formula, space group, case, functional, remark, result
fluorine-passivated Si(100)-2×1 surface with one fluorine atom on each dimer atom, -, "etch step F2(g) → F (on a further Si and a further Si) + F (on the site's own Si), with the surface's Si-Si parted (the first reaction of F2 near the Si-Si back bond of (*Ge)(*Si)SiF2; once the site has reacted with 1 F2; Ge in place of one of the site's Si neighbours), supercell cross-section 1.18 nm²", r2SCAN+rVV10, -, ZPE correction to the reactant adsorption energy 0.02 eV; vibrational zero-point correction to the product energy with respect to the infinitely separated reactants 0.05 eV
reaction MoCp(CO)2(NO)* → MoCp(CO)(NO)* + CO* on Mo(111), -, -, harmonic transition-state theory on RPBE//rev-vdW-DF2, it probably has a faster way to split, "log10 of the forward rate constant in s⁻¹ at 200 °C 12.5; log10 of the forward rate constant in s⁻¹ at 300 °C 12.6; log10 of the forward rate constant in s⁻¹ at 400 °C 12.7; log₁₀(k_−1/s⁻¹), reverse step, per site with θ = 1 for each reacting adsorbate, T = 300 °C 7.2; log10 of the reaction probability per gas-surface collision at 300 °C 0.0"
amorphous phase of In-Ga-Zn-O with 10:1:1 cation stoichiometry, -, "O atom (bonded to 3 In; 2.09 Å from the defect) at interstitial H (charge -1; as a hydroxyl; nearest metals Zn at 2.5 Å, In at 2.6 Å, In at 2.6 Å, In at 3.0 Å and In at 3.3 Å)", r2SCAN, "such values missed their lab check; a learned potential made the glass; it may ionize in a larger cell; metals trap two of the electrons, and in HSE06 such forms are almost never as stable as charge +1", ¹⁷O C_Q 3.61 MHz; electric-field-gradient (EFG) asymmetry η 0.48
aqueous cleavage of the Si-Si bond of SiH2(OH)-SiH2PH2 (a cluster model of phosphorus-doped silicon) by OH⁻, -, "associative attack at 1 molar etchant, with 3 more water molecules included explicitly", PBE0-D3(BJ)/SMD//B3LYP-D4, this method missed its lab check, "free energy of the pre-reaction complex with respect to the isolated reactants at 25 °C -15.2 kJ mol⁻¹; ΔG‡(TS1) relative to separated reactants (Si–O formation + 2 H transfers, 25 °C) 42.6 kJ mol⁻¹; free energy of intermediate 1 (adduct) at 25 °C with respect to the separated reactants 20.5 kJ mol⁻¹; Gibbs free energy of the second intermediate (bond cleaved, new group on the central atom) relative to the separated reactants at 25 °C -9.3 kJ mol⁻¹; TS3 free energy referenced to the free reactants (H transfer, 25 °C) -2.9 kJ mol⁻¹; Gibbs free energy of the product complex relative to the separated reactants at 25 °C -84.2 kJ mol⁻¹"
gas-phase dipolar dissociation e⁻ + Ru(OAc) → Ru⁺ + OAc⁻ + e⁻, -, -, B2GP-PLYP-D3(BJ)//ωB97X-D3(BJ), not checked against measurements; an atom's spin-orbit lowering may be too small, thermodynamic threshold (T = 0 K) 7.60 eV
"Si dangling bond with three Si back-bonds near the SiO₂/Si₀.₇₅Ge₀.₂₅(001) interface, the Si₀.₇₅Ge₀.₂₅ strained to Si", -, "0.8 Å into the Si0.75Ge0.25 from interface 2, total charge -1, reaction: Si-H + H in a bond of the channel → bare Si + H2", r2SCAN + harmonic transition-state theory, one path at one site in one model; the bonds that change differ from those named; the reactants have a lower arrangement; only H's modes are counted; no tunnelling; the same calculation in HSE06 missed its lab check, "ratio of forward rate constants for H and D, kf(H)/kf(D), at 125 °C 3.4; ratio of forward rate constants for H and D, kf(H)/kf(D), at 400 °C 2.1"
"hydroxylated monoclinic HfO2(-111), with 2.3 terminal OH and 2.3 bridging OH per nm²", -, "C atom (bonded to 3 H and N; one of 8 alike) of intact adsorbed Hf(NMe2)4, coverage 0.76 per nm²", HSE06 ΔSCF on r2SCAN+rVV10 geometries, "not checked against measurements; at best metastable, as a reacted form is lower", ΔEB(C 1s) vs. C bonded to 3 H and 1 N in Hf(NMe2)4(g) -0.64 eV
TlAuSb, Pna2₁, "at the r2SCAN equilibrium geometry, lattice constants ordered c < a < b", r2SCAN + Boltzmann transport with a constant mean free path, "this method missed its lab check; without dispersion, so weakly bound layers or chains may lie too far apart; the bands' parts of the mean Hall coefficient nearly cancel, so unequal scattering could change even its sign; so anisotropic that a polycrystal's value can lie far from the mean", "ordinary low-field Hall coefficient RH for B ∥ a at 295 K (negative for electrons) 26.4 ×10⁻¹⁰ m³/C; low-field Hall coefficient R0 for H ∥ b at T = 295 K 20.6 ×10⁻¹⁰ m³/C; RH (ordinary, B → 0, B ∥ c, T = 295 K, negative if electron-like) 11.1 ×10⁻¹⁰ m³/C; ordinary Hall coefficient R0 in the weak-field limit at 295 K, averaged over directions (negative for electron-like carriers) 19.4 ×10⁻¹⁰ m³/C"
N-for-O substitution at the (100)-plane 180° ferroelectric domain wall in o-phase (Pca2_1) HfO₂, -, "defect of charge -1 at the 4-coordinated O site (0.25, 0.25, 0.25) in paraelectric parent coordinates, one per 51 Å² of wall, tetragonal pattern unreversed, polar layers unshifted, oxygen staying within its cation tetrahedron as the wall advances", r2SCAN on r2SCAN+rVV10 geometries, "not checked against measurements; the fixed cell favours places midway through a step; depends on the cell's width; uncorrected for its images' field, which can attract the wall", "activation energy for the domain wall to step through the defect (easier direction) 0.359 eV; harder-direction activation barrier for a domain-wall step across the defect 0.363 eV; overall energy barrier for the domain wall to pass the defect, easier direction 0.414 eV; ΔE_barrier for the DW to pass the defect, overall, harder direction 0.460 eV"
"Ru(0001)-p(2×2)-O (θ = 1/4, hcp sites)", -, "N atom (bonded to 2 C and Mo; N-C 1.45 to 1.46 Å, N-Mo 2.00 Å) of intact adsorbed Mo(NMe2)4, coverage = 0.99/nm2", r2SCAN ΔSCF on r2SCAN+rVV10 geometries, "not checked against measurements; partly dissociated, with a bond stretched by over 18%", "core-level N 1s binding-energy shift (relative to N bonded to 2 C and Mo in gaseous Mo(NMe2)4, after adding the adsorbate-free surface's work function) -0.06 eV; initial-state part of the N 1s shift (relative to N bonded to 2 C and Mo in gaseous Mo(NMe2)4, after adding the adsorbate-free surface's work function) 2.37 eV; final-state (screening) part of the N 1s shift (relative to N bonded to 2 C and Mo in gaseous Mo(NMe2)4, after adding the adsorbate-free surface's work function) -2.43 eV"
gaseous GaMe2Et, -, name: ethyldimethylgallium, CCSD(T)//ωB97X-D3(BJ), not checked against measurements; the ion is at best metastable, AEA -0.09 eV; anion vertical detachment energy 0.67 eV
wurtzite CoO(0001) with 5.7 bridging OH per nm² (a model of cobalt's native oxide), -, "reaction MoOF4 → MoOF3* + F*, 1.40 nm² cell", r2SCAN+rVV10, this method missed its lab check on barriers; a higher saddle may lie on the way; includes a rearrangement of the surface; other bonds change too, activation barrier relative to the adsorbed state 0.65 eV